We ran v2-sregTM on the AlIrTiMg(110) surface (F-43m, No. 216) (d_slab = 8.8 Å) and found that its WF is 4.0 eV. We ran HSE on a (10-10)-cut slab of CuMg5 (t_film ≈ 9 Å, surface ∥ parent {11-20}_hex, Zn replacing the outermost Mg) and found that its WF is 4.0 eV. When a (101)-cut slab of Ti4SiBi2 (~9 Å thick, indexed on the ordered crystal's axes, outermost Ti replaced by Zr) is calculated with r²SCAN, the WF is 3.4 eV. When the (110) surface of La5Ag4Cu (P4/mmm) (7.8 Å film) is calculated with HSE, the WF is 2.9 eV. When the (10-10) surface of Co7Ni2 (P-31m) (11.0 Å film) is calculated with GGA-PBEsol, the WF is 4.6 eV. We ran r²SCAN on a Sb substitutional on S (SbS) (next to 3 Nb) in a sheet of Nb2NiS4Se2 (1 out of 12) (remark: doubtful) and found that its WF is 5.1 eV. When the CuNiIrBa(11-20) surface (R3m, No. 160) (d_slab = 8.4 Å) is calculated with GGA-PBEsol, the WF is 3.5 eV. When the BSi2As(110) surface (I-42d, No. 122) (d_slab = 7.2 Å) is calculated with TASK, the WF is 4.5 eV. We ran r²SCAN on the (100) surface of SrPdSi3 (I4mm) (8.5 Å film) and found that its WF is 3.8 eV. We ran HSEsol on the Sn5In4(010) surface (C2/m, No. 12) (d_slab = 4.8 Å) and found that its WF is 4.5 eV. We ran r²SCAN on the Ni4MgP2(11-20) surface (R-3m, No. 166) (d_slab = 7.5 Å) and found that its WF is 4.4 eV. We ran HSE on the (100) surface of Mn2AlSi (I4/mmm) (3.7 Å film) and found that its WF is 4.1 eV. We ran r²SCAN on the AlBa2(010) surface (C2/m, No. 12) (d_slab = 9.1 Å) and found that its WF is 2.2 eV. We ran HSE on the W8Ta2Ti(001) surface (C2/m, No. 12) (d_slab = 13.7 Å) and found that its WF is 3.9 eV. When the Bi2Ni2HfMg(110) surface (I-42d, No. 122) (d_slab = 6.5 Å) is calculated with r²SCAN, the WF is 4.0 eV. We ran r2SCAN+D3(BJ) on the TiMgN2(10-10) surface (R-3m, No. 166) (d_slab = 5.2 Å) and found that its WF is 3.8 eV. We ran TM on a (111)-cut slab of RhIr3 (ca. 9 Å thick) and found that its WF is 5.4 eV. When the dimanganese arsenide(110) surface (F-43m, No. 216) (d_slab = 3.9 Å) is calculated with LDA (remark: doubtful), the WF is 4.7 eV. When the InAuZr(10-10) surface (P-62m, No. 189) (d_slab = 18.7 Å) is calculated with HISS, the WF is 4.1 eV. When a sheet of NbMo4SSe9 is calculated with r²SCAN (remark: doubtful), the WF is 5.6 eV. We ran r²SCAN on the SnPdMgLi(110) surface (F-43m, No. 216) (d_slab = 6.8 Å) and found that its WF is 3.9 eV. We ran r²SCAN on the Nb5Te4(110) surface (I4/m, No. 87) (d_slab = 7.3 Å) and found that its WF is 3.8 eV. We ran LDA on the Pt2Ir(10-10) surface (P-3m1, No. 164) (d_slab = 12.0 Å) and found that its WF is 5.8 eV. We ran LDA on the (101) surface of Mg5Zn4Al4 (I4/m) (7.6 Å film) and found that its WF is 4.0 eV. When the TaHfC2(100) surface (P4/nmm, No. 129) (d_slab = 9.6 Å) is calculated with r2SCAN+SOC, the WF is 3.7 eV. We ran GGA-PBEsol on a (11-20)-cut slab of Al2PtCa (~9 Å thick, indexed on the ordered crystal's axes, outermost Al replaced by Ga) and found that its WF is 3.9 eV. When the Ni5Ru4V4(100) surface (I4/m, No. 87) (d_slab = 9.2 Å) is calculated with GGA-PBEsol, the WF is 4.3 eV. When the ordered NiGa0.8Al0.2(110) surface (P4/mmm, No. 123) (d_slab = 8.2 Å) is calculated with GGA-PBEsol, the WF is 4.8 eV. When the AlPt2Ba2(10-10) surface (R-3m, No. 166) (d_slab = 7.5 Å) is calculated with r²SCAN, the WF is 2.8 eV. We ran r2SCAN+SOC on the Y3PSb2(110) surface (I4/mmm, No. 139) (d_slab = 11.9 Å) and found that its WF is 4.0 eV. When a 2D slab of titanium(I) fluoride (R-3m, No. 166) (N = 4 layers) is calculated with r2SCAN+D3(BJ), the WF is 4.1 eV. We ran GGA-PBEsol on a (001) film of ScGe (about 10 Å thick, with Zr for the outermost Sc) and found that its WF is 3.6 eV.